- SnVO₄ [Cmmm], neutral missing Sn atom, 24-atom simulation cell, with respect to the elemental phases: LDA (remark: doubtful: it includes the strain energy of another functional's geometry) energy of formation 3.16 eV
- NiCoSi₄ (11-20) surface [R-3m], film thickness 7.5 Å: GGA-PBEsol average nearest-neighbor distance ⟨d_NN⟩ 2.306 Å, film thickness t from the outermost nuclear positions 5.775 Å, minimum atomic pair distance r_min 2.279 Å
- stishovite (silicon dioxide) [P4₂/mnm], (110) face, film thickness 11.8 Å: PBE+D3(BJ) conduction band minimum below the vacuum level 3.89 eV; vs measured: SiO2 (phase not stated): electron affinity = 0.9 eV
- GaIn₂P₃ (100) surface [Imm2], film thickness 8.1 Å: GGA-PBEsol E_surf 0.70 J/m2